| crystal | symmetry | case | theory | remark | isotropic component of the aluminum-27 hyperfine interaction [MHz] | ²⁷Al anisotropic hyperfine constant b (A∥ = a + 2b) [MHz] |
|---|---|---|---|---|---|---|
| aluminum nitride (AlN) | - | As_Al center, charge -3, spin 1/2, about C1 symmetry, nucleus: Al with 4 N at 1.84 to 1.92 Å, 2.73 Å from the atom with the most spin | DD-PBE0 on HSE06 geometries | this charge is never the stable one; the isotropic part lacks core polarization | -8.43 | 1.30 |
| alpha-Al2O3 | R-3c | vacancy of Al, charge +1, spin 1, about C1 symmetry, nucleus: Al with 6 O at 1.81 to 2.00 Å, 1.93 Å from the atom with the most spin | PBEsol on HSE06 geometries | the state is in doubt; the isotropic part lacks core polarization | -8.18 | 0.39 |